BLYP run on Mo3S2Se4, As(S) defect (site 2 of 2) in a sheet, x_As = 25% (remark: doubtful) finished: work function Φ = 5.09 eV
DFT (LDA) run on W2Cr (space group I4/mmm, no. 139) finished: near-Fermi-level density of states (DOS, window half-width ≈ 0.2 eV) = 0.593 states/eV per atom, ⟨v_F⟩ = 5.733 10⁵ m/s
DFT-HSE06 run on TaNb5 (space group F-43m, no. 216) finished: calculated bandgap = 0.00 eV
DFT-r2SCAN run on Cu5In (space group P-62m, no. 189), (10-10) surface, film 15.9 angstroms in thickness finished: work function Φ = 4.42 eV
DFT-r2SCAN run on BeCu2Br4 (space group I-42m, no. 121) finished: E_f = -0.79 eV per atom
PET-OMat-S (machine-learned potential) run on VW2Si6 (space group C222, no. 21), neutral C(i) defect, 36 atoms per supercell, pure elements as reference finished: formation enthalpy = 3.95 eV
DFT-HSE06 run on TiTa2Ru4Al (space group P4/mmm), (110) surface, 6.6 Å film finished: work function Φ = 4.75 eV
DFT-PBEsol run on BaCa3O4 (space group Pm-3m, no. 221) finished: E_f = -2.76 eV per atom
PBEsol+DMFT run on MgFeRhPt (space group F-43m), Ni substituting for Rh, 1 in 8 finished: largest long-lived d-shell local moment in the paramagnetic state = 2.942 μB, largest instantaneous d-shell magnetic moment = 3.063 μB
DFT-PBEsol run on MnFe2Ga (space group Immm, no. 71), (010) surface, film 10.0 angstroms in thickness finished: work function Φ = 4.52 eV
DFT-HSE06 run on Pd2P (space group Fm-3m, no. 225), (111) surface, film 13.0 angstroms in thickness finished: work function Φ = 4.37 eV
HSE06+D3 run on HfZr5S2Se10 (space group P1, no. 1) finished: calculated bandgap = 1.15 eV